Calculated properties

An In atom (neighbours O at 2.11, 2.14, 2.15, 2.18 and 2.20 Å; nearest metal In at 3.13 Å; 2.02 Å from the defect) at an O vacancy (charge +1; the missing O was bonded to 3 In; nearest metals In at 2.0 Å, In at 2.0 Å, In at 2.2 Å, Ga at 3.5 Å and Zn at 3.7 Å) in amorphous In-Ga-Zn oxide (In:Ga:Zn = 3:1:2) was studied in LAK on r2SCAN geometries (remark: a learned potential made the glass; this form is never the stable one in HSE06), where its l = 0 component of the spin population in the atom's PAW augmentation sphere equals 0.026 electrons, its p-electron spin moment of the atom within its PAW sphere equals 0.027 electrons and its d component of the site-projected spin magnetisation (PAW sphere) equals 0.010 electrons.
An O atom (neighbours Ga at 1.94 Å (which has 5 O), Zn at 1.95 Å (4 O), In at 2.21 Å (5 O), In at 2.33 Å (4 O); 4.62 Å from the defect) at an O vacancy holding two H (charge +1; as one H on metal and a hydroxyl; the missing O was bonded to 1 In, 1 Ga and 1 Zn; nearest metals Ga at 1.7 Å, Zn at 2.0 Å, Zn at 2.9 Å, In at 3.0 Å and In at 3.6 Å) in a-InGaZnO4 (low density, 5.24 g/cc) was studied in LAK on r2SCAN geometries (remark: a learned potential made the glass), where its l = 0 component of the spin population in the atom's PAW augmentation sphere equals 0.007 electrons and its p-electron spin moment of the atom within its PAW sphere equals 0.045 electrons.
Within HSE06 on r2SCAN geometries, a Zn atom (neighbours O at 1.96, 1.98, 1.99 and 2.07 Å; nearest metal In at 2.98 Å; 2.23 Å from the defect) at an O vacancy (charge +1; the missing O was bonded to 1 Ga and 3 Zn; nearest metals Ga at 1.8 Å, Zn at 2.1 Å, Zn at 2.2 Å, Zn at 2.2 Å and In at 2.9 Å) in a-In–Ga–Zn–O with cation ratio In:Ga:Zn = 1:1:2 (remark: a learned potential made the glass; it may ionize in a larger cell; this form is never the stable one in HSE06) is found to have a l = 0 component of the spin population in the atom's PAW augmentation sphere of 0.005 electrons, a p-electron spin moment of the atom within its PAW sphere of 0.005 electrons and a d component of the site-projected spin magnetisation (PAW sphere) of 0.007 electrons.
Within LAK on r2SCAN geometries, an O atom (neighbours Ga at 1.84 Å (which has 4 O), Ga at 1.86 Å (3 O), Zn at 2.02 Å (4 O); 3.1 Å from the defect) at an O vacancy (charge +1; the missing O was bonded to 2 Ga and 1 Zn; nearest metals Ga at 1.7 Å, Ga at 2.9 Å, Zn at 3.0 Å, Ga at 3.0 Å and Ga at 3.7 Å) in amorphous Ga-Zn oxide (Ga:Zn = 1:1) (remark: a learned potential made the glass; this form is never the stable one in HSE06) is found to have a l = 0 component of the spin population in the atom's PAW augmentation sphere of 0.008 electrons and a p-electron spin moment of the atom within its PAW sphere of 0.056 electrons.
Within LAK on r2SCAN geometries, a Ga atom (neighbours O at 1.87, 1.92, 1.96 and 2.07 Å; nearest metal Zn at 2.94 Å; 1.86 Å from the defect) with the most spin in its sphere at an O vacancy (charge +1; the missing O was bonded to 1 In, 2 Ga and 1 Zn; nearest metals Ga at 1.8 Å, Ga at 1.9 Å, In at 2.2 Å, Zn at 2.2 Å and In at 3.7 Å) in a-In–Ga–Zn–O with cation ratio In:Ga:Zn = 2:1:1 (remark: a learned potential made the glass; this form is never the stable one in HSE06) is found to have a l = 0 component of the spin population in the atom's PAW augmentation sphere of 0.031 electrons, a p-electron spin moment of the atom within its PAW sphere of 0.046 electrons and a d component of the site-projected spin magnetisation (PAW sphere) of 0.011 electrons.
Within LAK on r2SCAN geometries, an In atom (neighbours O at 2.03, 2.03, 2.04 and 2.09 Å; nearest metal Zn at 2.91 Å; 4.6 Å from the defect) at an O vacancy (charge +1; the missing O was bonded to 2 Ga and 1 Zn; nearest metals Ga at 1.9 Å, Ga at 1.9 Å, Zn at 2.8 Å, Ga at 3.2 Å and Ga at 3.3 Å) in a-In–Ga–Zn–O with cation ratio In:Ga:Zn = 1:3:2 (remark: a learned potential made the glass; this form is never the stable one in HSE06) is found to have a l = 0 component of the spin population in the atom's PAW augmentation sphere of 0.001 electrons, a p-electron spin moment of the atom within its PAW sphere of 0.004 electrons and a d component of the site-projected spin magnetisation (PAW sphere) of 0.001 electrons.
Within LAK on r2SCAN geometries, an In atom (neighbours O at 2.07, 2.13, 2.14, 2.16 and 2.18 Å; nearest metal Ga at 3.06 Å; 4.21 Å from the defect) at an O vacancy (charge +1; the missing O was bonded to 1 Ga and 3 Zn; nearest metals Zn at 1.8 Å, Zn at 2.1 Å, Zn at 2.3 Å, Ga at 2.7 Å and Zn at 2.9 Å) in a-In–Ga–Zn–O with cation ratio In:Ga:Zn = 1:3:6 (remark: a learned potential made the glass; this form is never the stable one in HSE06) is found to have a l = 0 component of the spin population in the atom's PAW augmentation sphere of 0.001 electrons, a p-electron spin moment of the atom within its PAW sphere of -0.001 electrons and a d component of the site-projected spin magnetisation (PAW sphere) of 0.001 electrons.
A Zn atom (neighbours O at 1.94, 1.95 and 2.02 Å; nearest metal Zn at 2.76 Å; 1.75 Å from the defect) at an O vacancy (charge +1; the missing O was bonded to 4 Zn; nearest metals Zn at 1.8 Å, Zn at 1.9 Å, Zn at 2.4 Å, Zn at 3.0 Å and Zn at 3.1 Å) in non-crystalline Ga-Zn oxide of metal composition Ga:Zn = 1:5 was studied in r2SCAN meta-GGA (remark: a learned potential made the glass; this form is never the stable one in HSE06), where its l = 0 component of the spin population in the atom's PAW augmentation sphere equals 0.048 electrons, its p-electron spin moment of the atom within its PAW sphere equals 0.049 electrons and its d component of the site-projected spin magnetisation (PAW sphere) equals 0.010 electrons.